Calculated properties

At the r2SCAN+rVV10 level, KInH4 [I41/a] shows an enthalpy of formation of -0.12 eV atom⁻¹.